Formula & Space group & Case & Functional & Remark & Result \\
\hline
gaseous WOI & - & name: iodooxotungsten & binary-encounter-Bethe (BEB) theory on G0W0 levels//ωB97X-D3(BJ) & not checked against measurements & peak value of the total electron ionisation cross-section Q$_{ion}$ 12.2 Å²; peak position of the electron-impact ionization cross section 64 eV \\
H migration in bulk Rh & - & - & RPBE+D4 & the same calculation in r2SCAN missed its lab check & substitutional hydrogen energy relative to the most stable hydrogen state there 2.14 eV; ΔE(H_i) relative to the most stable H state there 0.00 eV \\
amorphous In2O3 & - & In atom (bonded to 5 O; 3.90 Å from the defect) at interstitial H (charge +1; as a hydroxyl; nearest metals In at 2.4 Å, In at 2.4 Å, In at 2.5 Å, In at 2.7 Å and In at 3.5 Å) & DFT-r2SCAN & not checked against measurements; a learned potential made the glass; the structure isn't a minimum in HSE06; without the cell's charged background, about 0.2 eV higher per unit of positive charge; with the core hole its sign may differ & initial-state In 1s core-level binding energy shift relative to the In average in the defect-free film 0.15 eV; initial-state In 1s core-level binding energy shift relative to the same atom in the defect-free structure -0.04 eV \\
baddeleyite (zirconium oxide) & - & Mg dopant on a Zr site paired with a Ta dopant on a Zr site, charge -2, spin 1/2, about C1 symmetry, nucleus: Zr with 7 O at 2.06 to 2.28 Å, 3.45 Å from the atom with the most spin & DD-PBE0 on HSE06 geometries & not checked against measurements & quadrupolar coupling constant of ⁹¹Zr -23.3 MHz \\
wurtzite GaN & P63mc & Li on Ga's site next to a vacancy of N, charge 0, spin 1/2, about Cs symmetry, nucleus: Ga with 4 N at 1.94 to 1.97 Å, 3.08 Å from the atom with the most spin, mean of 2 alike & PBEsol on HSE06 geometries & this charge is never the stable one; rough, as it's sensitive to the k-mesh; the isotropic part lacks core polarization & isotropic hf interaction constant a of ⁶⁹Ga 36.4 MHz; anisotropic part (A∥ − a$_{iso}$)/2 of the ⁶⁹Ga hyperfine interaction 1.61 MHz \\
tetragonal SrTiO3 & I4/mcm & Cd on Ti's site, charge -1, spin 1/2, about C1 symmetry, nucleus: Ti with 6 O at 1.87 to 2.05 Å, 2.02 Å from the atom with the most spin & r²SCAN on HSE06 geometries & this charge is never the stable one; some of the distortion may be the host's own; in a test radical the isotropic part was over 25% off the all-electron value & A$_{iso}$(⁴⁷Ti) 5.60 MHz; axial component of the ⁴⁷Ti hyperfine tensor, (A∥ − a$_{iso}$)/2 0.17 MHz \\
first intermediate in the aqueous cleavage of the Si-O bond of Si(OSiH3)2(OH)-OSiH3 (a cluster model of SiO2) by HF with H3PO4 & - & 3 further explicit waters, etchant at 1 mol/L, its parts already together, associative path; at this point: adduct & ωB97M-V/SMD//B3LYP-D4 & - & Wiberg bond index (WBI) for the Si-O bond to the departing group 0.68 \\
Li/Si co-substituted wurtzite AlN with cation-site fractions of 12.5% Li and 25% Si & - & stress-free, one quasi-random Al30Si12Li6N48 cell, lowest unconstrained path found for polarization reversal in 48 formula units & r²SCAN+rVV10 & - & volume per cation site at the transition state 20.52 Å^3; c/a at the transition state 1.627; calculated E$_g$ (at the transition state) 2.77 eV \\
Q³ α-cristobalite SiO$_2$(101) surface (4.9 SiOH nm⁻²) & - & band of the antisymmetric deformation of CH3 bonded to O (2 modes per cell) at the reacting site after the step O-HfCl3* + MeOH → O-HfCl2(OMe)* + HCl (earlier: HfCl4 binds at O-H and loses Cl as HCl), 1.6 nm² cell & rev-vdW-DF2 & such values missed their lab check in r2SCAN+rVV10; the product may have lower forms & harmonic band position averaged over modes with intensities as weights 1441 cm⁻¹ \\
reaction MoCp2Cl2* → MoCpCl2* + (Cp)* on Mo(110) precovered with 9.1 NH per nm² & - & 1.75 nm² cell & harmonic transition-state theory on r²SCAN+rVV10//rev-vdW-DF2 & the same calculation in rev-vdW-DF2 missed its lab check on clean surfaces' barriers; the layer has a lower arrangement that the search missed; the layer rearranges into a higher form than its reference, and a lower one may exist; any barrier to entering the layer is left out; only an estimate, as no saddle converged; may be too fast, as any rise to the separated fragments isn't counted & decadic logarithm of the reactive sticking coefficient at 300 °C in the absence of blocking by the layer 0.0 \\
GaAs (gallium(III) arsenide) & F$\bar{4}$3m & C on As's site at the Ga core of the Frank partial of vacancy type, Burgers vector 1/3⟨111⟩, line along ⟨110⟩, fault plane (111), lowest core structure found, one defect per 16.0 Å of line & dielectric-dependent r²SCAN hybrid on r²SCAN geometries & the same calculation in r2SCAN missed its lab check in Si; includes the potential of a charged line, which depends on the cell & dislocation binding energy of the defect with charge -1, positive if attractive 0.40 eV \\
Cl transfer to the surface (SiHCl$_3$* → SiHCl$_2$* + Cl*) on the Si-terminated C54-TiSi$_2$(111) slab with a preadsorbed Si adlayer of 8.8 atoms nm⁻² & - & 1.36 nm² cell & r²SCAN+rVV10//rev-vdW-DF2 & not checked against measurements & reaction energy E$_{rxn}$, non-interacting separate adsorbates -0.57 eV \\
amorphous In-Ga-Zn oxide (In:Ga:Zn = 1:3:6) & - & O atom (bonded to 1 Ga and 2 Zn; to 1 Ga and 3 Zn without the defect; 1.94 Å from the defect) at interstitial H (charge +1; as a hydroxyl; nearest metals Ga at 2.4 Å, Zn at 2.6 Å, Zn at 2.6 Å, Ga at 2.8 Å and Zn at 3.1 Å) & LAK on r²SCAN geometries & such values missed their lab check; a learned potential made the glass & C_Q (e²qQ/h) of ¹⁷O 4.46 MHz \\
the gas-phase protolysis TaH3Cp2 + HCl → TaH2Cp2Cl + H2 & - & - & transition-state theory with Eckart tunneling on r²SCAN-D4//ωB97X-D3(BJ) & the same calculation in ωB97M-V missed its lab check on rates & log10 of the bimolecular rate constant in cm³/(molecule·s) at 100 °C (high-pressure limit) -21.9; log10 of the bimolecular rate constant in cm³/(molecule·s) at 200 °C (high-pressure limit) -19.9; log10 of the bimolecular rate constant in cm³/(molecule·s) at 300 °C (high-pressure limit) -18.5; log10 of the bimolecular rate constant in cm³/(molecule·s) at 400 °C (high-pressure limit) -17.5 \\
Ta-site P in amorphous Ta$_{50}$N$_{32}$O$_{18}$ & - & mean over sites & RPBE on r²SCAN geometries & not checked against measurements; a learned potential made the glass; some hops differ from the host atom's; sites were chosen for an easy hop of the host's atom & dopant–vacancy pair binding energy, adjacent Ta vacancy, positive if attractive -0.39 eV \\
gas-phase protolysis YCp3 + HCOOH → Y(HCOO)Cp2 + CpH & - & - & ωB97M-V//ωB97X-D3(BJ) & - & Eckart tunnelling correction κ for the highest-energy TS at 100 °C 1; Eckart tunnelling correction κ for the highest-energy TS at 200 °C 1; Eckart tunnelling correction κ for the highest-energy TS at 300 °C 1; Eckart tunnelling correction κ for the highest-energy TS at 400 °C 1 \\
HCl-mediated aqueous cleavage of the Hf-O bond, doped/mixed HfO$_2$ cluster model Hf(OH)$_3$-OZr(OH)$_3$ & - & 3 further explicit waters, etchant at 1 mol/L, its parts already together, a path on which the metal first binds the new group & r²SCAN-D4/SMD//B3LYP-D4 & this method missed its lab check; the change with temperature is unreliable; the metal has fewer neighbors than in many solids, so may react far more easily than its film; the metal may hold too few waters; ωB97M-V's barriers on metals are below measured ones; forms with a further bridge, which can be much lower, were left out & log10 of the per-bond transition state theory rate in s⁻¹ at 80 °C with 1 M preformed etchant complex 5.1 \\
ordered In$_{0.5}$Al$_{0.5}$P & P$\bar{4}$m2 & interstitial Zn & r²SCAN with HSE06 band edges & a lower state may be missing & double donor level (+2/+1) above E$_v$ 1.54 eV; double donor level (+2/+1) below E$_c$ 0.73 eV; donor level (+1/0) above E$_v$ 1.83 eV; donor level (+1/0) below E$_c$ 0.44 eV \\
a-InGaZnO$_4$ (cooling rate 3 K/ps) & - & O atom (of those within 4 Å) whose 1s level changes most at an O vacancy (charge +2) & LAK with a full core hole on r²SCAN geometries & such values missed their lab check; a learned potential made the glass; some sites aren't minima in HSE06; some sites include a lasting rearrangement of the glass & change in centroid energy of an atom's O K-edge absorption on introducing the defect, average of 38 sites -0.10 eV; change in centroid energy of an atom's O K-edge absorption on introducing the defect, lowest of 38 sites -0.56 eV; shift in the center of gravity of the O K-edge absorption spectrum relative to the same atom in the defect-free structure, highest value among 38 sites 0.22 eV; variability (1 SD) of the shift in the intensity-weighted mean energy of the O K-edge absorption across 38 sites 0.19 eV; shift in the centre of gravity of the O K-edge absorption with respect to the same atom in the absence of the defect, mean across the 4 sites with 2 In and 2 Ga bonded neighbours 0.02 eV; centroid shift of the O K-edge X-ray absorption, same atom with versus without the defect, mean over 5 sites bonded to 2 In, 1 Ga and 1 Zn -0.15 eV \\
non-crystalline Ga-Zn oxide of metal composition Ga:Zn = 1:2 & - & O atom (bonded to 4 Zn; 2.97 Å from the defect) at interstitial H (charge -1; as H on metal; nearest metals Zn at 1.7 Å, Zn at 1.8 Å, Zn at 1.9 Å, Zn at 2.6 Å and Zn at 3.3 Å) & HSE06 on r²SCAN geometries & such values missed their lab check; a learned potential made the glass; usually not the lowest form at this charge & C_Q (e²qQ/h) of ¹⁷O 3.69 MHz \\
(100)-oriented Si$_{0.5}$Ge$_{0.5}$ with a bare surface (tilted dimers, p(2×2) superstructure) & - & C atom (bonded to 2 H and 2 C; one of 2 alike) of intact adsorbed Ru(EtCp)2, coverage 0.82 per nm² & r²SCAN+rVV10 & one random arrangement of the alloy; partly dissociated, with a bond stretched by over 18% & shortest C-H bond distance 1.09 Å; longest C-H bond distance 1.10 Å; shortest C–C bond length 1.49 Å; upper end of the C–C bond-length range 1.53 Å; vertical distance above the highest heavy atom of the adsorbate-free surface 2.4 Å \\
gaseous Zr(OMe)4(PH3) & - & name: tetramethoxo(phosphine)zirconium & ωB97M-V without VV10//ωB97X-D3(BJ) & - & dipole moment 1.71 D \\
diamond-cubic Ge & Fd-3m & Ce on Ge's site & DFT-HSE06 & a further charge may be stable; this method missed its lab check & lowest value of q among the stable charge states -1 e \\
substitutional H on an O site in amorphous indium tungsten oxide (In/W = 5/1) & - & mean over sites, Fermi level at the conduction band minimum, against ½O2 and ½H2 & DD-PBE0 & a learned potential made the glass; not checked against measurements; single trapped electrons weren't searched, and may be lower in hybrids; some of its traps are shallow in r2SCAN, and may ionise in a larger cell & formation energy of the defect in the -1 charge state 3.71 eV \\